DFT results

r2SCAN+SOC run on Pd5Ge2Si3 in C2/m, at 6 GPa (remark: doubtful: the average over energy may be far from the value at the Fermi level itself, and can even change the other way) finished: DOS within ~0.2 eV of EF = 0.300 states/eV per atom
DFT (PBE) run on ScInN2 in R-3m finished: lattice constant a = 3.283 Å, cell parameter along the c axis = 15.75 Å, ρ_calc = 6.366 g/cc, mean NN distance = 2.286 Å, shortest In–neighbor distance in the first coordination shell = 2.347 Å, largest In–ligand distance in the first coordination shell = 2.347 Å
GFN1-xTB (tight binding) run on ZrSi2N4 in Pm, -2.4% uniaxial strain along [010] finished: hole effective mass (harmonic mean over directions) = 1.939 m_0, strain energy = 6.047 meV per atom, axial stress under uniaxial loading (tensile positive) = -6.570 GPa
DFT-LDA run on Si2GeSn in P-4m2, -2% biaxial strain in the (001) plane finished: strain energy = 7.850 meV per atom, mean biaxial stress (tension positive) = -2.729 GPa
r2SCAN meta-GGA run on LaLuAl2O6 in I-42m finished: formation energy = -3.62 eV atom⁻¹
DFT (PBE) run on InAlBi2 in R-3m, +1.5% uniaxial strain along [0001] finished: average volume per atom = 29.3 A^3/atom
DFT (PBE) run on PdCu5Sn2 in Pmm2 finished: DOS within ~0.2 eV of EF = 0.306 states/eV per atom
DFT (PBEsol) run on GaInO3 in R32 finished: formation energy = -1.77 eV atom⁻¹